Calculated properties

| formula | case | theory | remark | result |
|---|---|---|---|---|
| initially bare Al(111), after adsorbing 4.8 H per nm² | reaction 1/2 H2(g) → H(surface), 0.83 nm² cell | RPBE//r2SCAN+rVV10 | r2SCAN+rVV10 missed its lab check; a rebuilt layer, which a real surface needn't reach | average reaction energy from zero to this coverage 0.26 eV; ΔEr averaged over the coverage interval starting at 3.6 nm⁻² and ending at this coverage -0.06 eV |
| initially bare (101̄0)-oriented AlN after a surface uptake of 4.3 × 10¹⁴ HF/cm² | reaction HF(g) → HF(surface, split or whole), 0.93 nm² cell | (RPA+rSE)@PBEsol//r2SCAN+rVV10 | not checked against measurements | average reaction energy from zero to this coverage -3.68 eV |